Simulation summary

At the r²SCAN level, substitutional Al_Hf in a Mo(110)/m-HfO₂(010)/Mo(110) stack with 5.6 excess O atoms per nm² (in the m-HfO₂ dielectric, 5.4 Å from the terminating plane of the electrode at interface 1, first shell of 7 O, density per area 9.4×10¹³ cm⁻²) (remark: one site in one model) shows a defect charge state with E_F aligned to the electrode Fermi level of -1 e, a change in the electrode's Bader electron count caused by the defect of -0.36, a net atomic charge of Al from Bader analysis of 2.60 e and a d_min of the Al atom (bond to O) of 1.84 Å.
At the r²SCAN level, oxygen vacancy in TiN(001)/a-HfO₂/TiN(001) stack with 5.2 extra O atoms per nm² (3-fold Hf-coordinated site in a-HfO₂, 6.1 Å from the electrode's outermost plane at interface 1, 8.6×10¹³ cm⁻²) (remark: one site in one model) shows a defect charge state with E_F aligned to the electrode Fermi level of 2 e, a change in the electrode's Bader electron count caused by the defect of 0.68 and a shortest Hf···Hf distance across the vacancy site of 3.61 Å.
According to r²SCAN, interstitial H in a stack of amorphous Al2O3 between Ru(0001) electrodes (9.0 Å from the electrode's outer plane at interface 2, in the amorphous Al2O3, 10.5×10¹³ per cm²) (remark: one site in one model; the charge is unsure) has a defect charge state with E_F aligned to the electrode Fermi level of 1 e.
According to LAK, oxygen vacancy in TaN(001)/a-Al₂O₃/TaN(001) stack with 4.8 extra O atoms per nm² (3-fold Al-coordinated site in a-Al₂O₃, 7.8 Å from the electrode's outermost plane at interface 1, 8.0×10¹³ cm⁻²) (remark: one site in one model) has a defect charge state with E_F aligned to the electrode Fermi level of 2 e and a change in the electrode's Bader electron count caused by the defect of 0.88.
According to HSE06, F substituting for O in a stack of amorphous SiO₂ sandwiched between Ru(0001) electrodes, with 1.1 nm⁻² of excess O (2-fold Si-coordinated site in a-SiO₂, 10.4 Å from the electrode's outermost plane at interface 1, 10.5×10¹³ cm⁻²) (remark: one site in one model; the defect moves or rebonds away from this site; another charge is nearly as low; includes a false magnetism of the electrode) has a defect charge state with E_F aligned to the electrode Fermi level of 1 e, a change in the electrode's Bader electron count caused by the defect of 0.57, a d_min of the F atom (bond to Si) of 1.71 Å and a net atomic charge of F from Bader analysis of -0.89 e.
According to HSE06, oxygen vacancy in TiN(001)/m-ZrO₂(010)/TiN(001) stack with 5.5 extra O atoms per nm² (in the m-ZrO₂ dielectric, 9.7 Å from the terminating plane of the electrode at interface 2, first shell of 4 Zr, density per area 9.2×10¹³ cm⁻²) (remark: one site in one model; another charge is nearly as low) has a defect charge state with E_F aligned to the electrode Fermi level of 1 e, a change in the electrode's Bader electron count caused by the defect of 0.38 and a shortest Zr···Zr distance across the vacancy site of 3.57 Å.
At the HSE06 level, interstitial H in a stack of amorphous Al2O3 between TiN(001) electrodes (7.4 Å from the electrode's outer plane at interface 1, in the amorphous Al2O3, 8.6×10¹³ per cm²) (remark: one site in one model) shows a defect charge state with E_F aligned to the electrode Fermi level of -1 e, a change in the electrode's Bader electron count caused by the defect of -0.68, a d_min of the H atom (bond to Al) of 1.62 Å and a net atomic charge of H from Bader analysis of -0.77 e.
At the HSE06 level, a V_O in a TiN(001)-electrode stack of amorphous Ta₂O₅ (3-fold Ta-coordinated site in a-Ta₂O₅, 5.1 Å from the electrode's outermost plane at interface 1, 8.6×10¹³ cm⁻²) (remark: one site in one model) shows a defect charge state with E_F aligned to the electrode Fermi level of 2 e, a change in the electrode's Bader electron count caused by the defect of 0.78 and a shortest Ta···Ta distance across the vacancy site of 3.72 Å.
According to LAK, the La-for-Zr substitution in a metal-insulator-metal structure (TiN(111) electrodes, orthorhombic Hf₀.₅Zr₀.₅O₂, 5.6 excess O per nm²) (6.3×10¹³ defects/cm² in orthorhombic Hf₀.₅Zr₀.₅O₂, on a site with 7 O neighbors, 5.2 Å from the electrode's surface plane at interface 1) (remark: one site in one model; the oxide holds a little charge at the Fermi level) has a defect charge state with E_F aligned to the electrode Fermi level of -1 e.
According to HSE06, an O vacancy in a stack of monoclinic HfO2(001) between Ti3AlC(001) electrodes (4.9 Å from the electrode's outer plane at interface 2, in the monoclinic HfO2, at a site bonded to 3 Hf, 7.5×10¹³ per cm²) (remark: one site in one model; includes a false magnetism of the electrode) has a defect charge state with E_F aligned to the electrode Fermi level of 0.00 e, a change in the electrode's Bader electron count caused by the defect of 0.01 and a shortest Hf···Hf distance across the vacancy site of 3.33 Å.
According to r²SCAN, Al in place of Hf in a stack of (001) monoclinic HfO₂ between (001) TaC electrodes (in the m-HfO₂ dielectric, 8.7 Å from the terminating plane of the electrode at interface 1, first shell of 7 O, density per area 7.5×10¹³ cm⁻²) (remark: one site in one model) has a defect charge state with E_F aligned to the electrode Fermi level of -1 e, a change in the electrode's Bader electron count caused by the defect of -0.38, a net atomic charge of Al from Bader analysis of 2.60 e and a d_min of the Al atom (bond to O) of 1.85 Å.
At the HSE06 level, interstitial O in a stack of amorphous SiO₂ sandwiched between Mo(110) electrodes, with an excess of 1.8 O per nm² (7.3 Å from the electrode's outer plane at interface 1, in the amorphous SiO₂, 8.9×10¹³ per cm²) (remark: one site in one model; includes another atom's leaving its site; only metastable here) shows a defect charge state with E_F aligned to the electrode Fermi level of -1 e, a change in the electrode's Bader electron count caused by the defect of -0.38, a d_min of the O atom (bond to Si) of 1.65 Å and a net atomic charge of O from Bader analysis of -0.88 e.
At the LAK level, O interstitial in a TaN(001)-electroded amorphous SiO₂ stack with 4.0 extra O atoms per nm² of area (8.3 Å from the electrode's outer plane at interface 1, in the amorphous SiO₂, 8.0×10¹³ per cm²) (remark: one site in one model; the defect moves or rebonds away from this site) shows a defect charge state with E_F aligned to the electrode Fermi level of -2 e, a change in the electrode's Bader electron count caused by the defect of -0.70 and a net atomic charge of O from Bader analysis of -1.69 e.
According to LAK, nitrogen on oxygen's site in a stack of monoclinic HfO₂(010) sandwiched between Pt(111) electrodes (in the m-HfO₂ dielectric, 9.7 Å from the terminating plane of the electrode at interface 1, first shell of 3 Hf, density per area 9.4×10¹³ cm⁻²) (remark: one site in one model; includes a false magnetism of the electrode) has a defect charge state with E_F aligned to the electrode Fermi level of -1 e, a change in the electrode's Bader electron count caused by the defect of -0.40 and a net atomic charge of N from Bader analysis of -1.73 e.
According to r²SCAN, N substituting for O in a stack of amorphous Al₂O₃ sandwiched between Mo(110) electrodes, with 6.2 nm⁻² of excess O (3-fold Al-coordinated site in a-Al₂O₃, 5.2 Å from the electrode's outermost plane at interface 1, 8.9×10¹³ cm⁻²) (remark: one site in one model) has a defect charge state with E_F aligned to the electrode Fermi level of -1 e, a change in the electrode's Bader electron count caused by the defect of -0.46, a net atomic charge of N from Bader analysis of -2.42 e and a d_min of the N atom (bond to Al) of 1.85 Å.
At the HSE06 level, oxygen vacancy in TaN(001)/a-HfO₂/TaN(001) stack with 4.8 extra O atoms per nm² (3-fold Hf-coordinated site in a-HfO₂, 6.1 Å from the electrode's outermost plane at interface 2, 8.0×10¹³ cm⁻²) (remark: one site in one model) shows a defect charge state with E_F aligned to the electrode Fermi level of 2 e, a change in the electrode's Bader electron count caused by the defect of 1.02 and a shortest Hf···Hf distance across the vacancy site of 3.36 Å.
According to LAK, V_O in Pt(111)/a-ZrO₂/Pt(111) (4-fold Zr-coordinated site in a-ZrO₂, 7.7 Å from the electrode's outermost plane at interface 1, 9.9×10¹³ cm⁻²) (remark: one site in one model; the defect moves or rebonds away from this site; includes another atom's leaving its site; run without spin) has a defect charge state with E_F aligned to the electrode Fermi level of 2 e and a change in the electrode's Bader electron count caused by the defect of 0.76.
According to r²SCAN, a vacancy on an O site in an W(110)/a-SiO₂/W(110) stack enriched by 1.8 O atoms per square nanometre (2-fold Si-coordinated site in a-SiO₂, 5.7 Å from the electrode's outermost plane at interface 1, 8.8×10¹³ cm⁻²) (remark: one site in one model) has a defect charge state with E_F aligned to the electrode Fermi level of 0.00 e, a change in the electrode's Bader electron count caused by the defect of 0.01 and a shortest Si···Si distance across the vacancy site of 2.35 Å.
According to LAK, one La atom replacing Zr in the W(001)/o-Hf₀.₅Zr₀.₅O₂/W(001) structure (7.5×10¹³ defects/cm² in orthorhombic Hf₀.₅Zr₀.₅O₂, on a site with 7 O neighbors, 8.1 Å from the electrode's surface plane at interface 2) (remark: one site in one model) has a defect charge state with E_F aligned to the electrode Fermi level of -1 e, a change in the electrode's Bader electron count caused by the defect of -0.26 and a net atomic charge of La from Bader analysis of 2.19 e.
According to r²SCAN, a vacancy on an O site in an W(110)/a-Al₂O₃/W(110) stack enriched by 6.2 O atoms per square nanometre (3-fold Al-coordinated site in a-Al₂O₃, 9.5 Å from the electrode's outermost plane at interface 2, 8.8×10¹³ cm⁻²) (remark: one site in one model) has a defect charge state with E_F aligned to the electrode Fermi level of 0.00 e, a change in the electrode's Bader electron count caused by the defect of 0.01 and a shortest Al···Al distance across the vacancy site of 2.78 Å.
At the LAK level, V_O in W(110)/a-HfO₂/W(110) (4-fold Hf-coordinated site in a-HfO₂, 5.8 Å from the electrode's outermost plane at interface 1, 8.8×10¹³ cm⁻²) (remark: one site in one model) shows a defect charge state with E_F aligned to the electrode Fermi level of 0.00 e and a change in the electrode's Bader electron count caused by the defect of 0.05.
At the LAK level, interstitial H in a stack of amorphous HfO2 and amorphous SiO2 between TiN(001) electrodes with 1.7 more O per nm² (10.4 Å from the electrode's outer plane at interface 2 (with the amorphous SiO2) and 0.5 Å from the boundary between the oxides, in the amorphous SiO2, 8.6×10¹³ per cm²) (remark: one site in one model; the charge is unsure) shows a defect charge state with E_F aligned to the electrode Fermi level of -1 e.